Computed values

compound & symmetry & system & functional & remark & mean electron effective mass [m_e] \\
\hline
LaRbSe$_{2}$ & R$\bar{3}$m, No. 166 & on the lattice of RbLaS2 & LMBJ & doubtful & 1.48 \\
CsICl$_{6}$ & No. 148 & - & r2SCAN & doubtful & 1.32 \\
Ga2Se2Te & I41md & -0.5% biaxial strain in the (100) plane & HSE06 & doubtful & 0.39 \\
PbNiC$_{2}$O$_{6}$ & No. 166 & 2.5 GPa & PBEsol & doubtful & 1.66 \\